With r2SCAN+U, we obtain for beta-BiFeO3 [Pnma] an enthalpy of formation of -1.51 eV per atom.

Calculations on SrAu2(SO4)4 [C2/c] with r2SCAN yield an enthalpy of formation of -1.36 eV per atom.